Calculated properties

Calculations on the gas-phase reaction V(OSiMe3)4 → V(OSiMe3)3 + OSiMe3 with a collision-limit estimate on ωB97M(2)//PBE0-D3(BJ) (remark: not checked against measurements) yield a log10 of an upper bound on the high-pressure rate constant in s⁻¹ (200 °C) of -24.9, a log10 of an upper bound on the high-pressure rate constant in s⁻¹ (300 °C) of -16.7 and a log10 of an upper bound on the high-pressure rate constant in s⁻¹ (400 °C) of -11.0.
With a collision-limit estimate on ωB97M(2)//PBE0-D3(BJ), we obtain for the gas-phase reaction TiCp2I2 → TiCp2I + I (remark: not checked against measurements) a log10 of an upper bound on the high-pressure rate constant in s⁻¹ (200 °C) of -4.9, a log10 of an upper bound on the high-pressure rate constant in s⁻¹ (300 °C) of -1.1 and a log10 of an upper bound on the high-pressure rate constant in s⁻¹ (400 °C) of 1.7.
Calculations on the gas-phase reaction Ga(NH2)(NMe2)2 → Ga(NMe2)2 + NH2 with a collision-limit estimate on CCSD(T)//PBE0-D3(BJ) (remark: not checked against measurements) yield a log10 of an upper bound on the high-pressure rate constant in s⁻¹ (200 °C) of -22.7, a log10 of an upper bound on the high-pressure rate constant in s⁻¹ (300 °C) of -15.6 and a log10 of an upper bound on the high-pressure rate constant in s⁻¹ (400 °C) of -10.6.
Calculations on the gas-phase reaction SeCl(hmds) → SeCl + hmds (hmds: bis(trimethylsilyl)amido) with a collision-limit estimate on PBE0-D3(BJ) (remark: not checked against measurements) yield a log10 of an upper bound on the high-pressure rate constant in s⁻¹ (200 °C) of -10.8, a log10 of an upper bound on the high-pressure rate constant in s⁻¹ (300 °C) of -5.5 and a log10 of an upper bound on the high-pressure rate constant in s⁻¹ (400 °C) of -1.8.
Calculations on the gas-phase reaction TaHCl4 → TaHCl3 + Cl with a collision-limit estimate on ωB97M-V//PBE0-D3(BJ) (remark: not checked against measurements) yield a log10 of an upper bound on the high-pressure rate constant in s⁻¹ (200 °C) of -23.9, a log10 of an upper bound on the high-pressure rate constant in s⁻¹ (300 °C) of -16.7 and a log10 of an upper bound on the high-pressure rate constant in s⁻¹ (400 °C) of -11.6.
Calculations on the gas-phase reaction B(OEt)3 → B(OEt)2 + OEt with a collision-limit estimate on CCSD(T)//PBE0-D3(BJ) (remark: not checked against measurements) yield a log10 of an upper bound on the high-pressure rate constant in s⁻¹ (200 °C) of -41.3, a log10 of an upper bound on the high-pressure rate constant in s⁻¹ (300 °C) of -30.3 and a log10 of an upper bound on the high-pressure rate constant in s⁻¹ (400 °C) of -22.6.
With a collision-limit estimate on r²SCAN-D4//PBE0-D3(BJ), we obtain for the gas-phase reaction ScCp2(OMe) → ScCp2 + OMe (remark: not checked against measurements) a log10 of an upper bound on the high-pressure rate constant in s⁻¹ (200 °C) of -27.7, a log10 of an upper bound on the high-pressure rate constant in s⁻¹ (300 °C) of -19.5 and a log10 of an upper bound on the high-pressure rate constant in s⁻¹ (400 °C) of -13.8.
Calculations on the gas-phase reaction Fe(CO)4(NH3) → Fe(CO)4 + NH3 with a collision-limit estimate on CCSD(T)//PBE0-D3(BJ) (remark: not checked against measurements; a ground state's spin is unsure; the program warned about an electronic state; a large T1 diagnostic) yield a log10 of an upper bound on the high-pressure rate constant in s⁻¹ (200 °C) of 4.6, a log10 of an upper bound on the high-pressure rate constant in s⁻¹ (300 °C) of 7.1 and a log10 of an upper bound on the high-pressure rate constant in s⁻¹ (400 °C) of 8.8.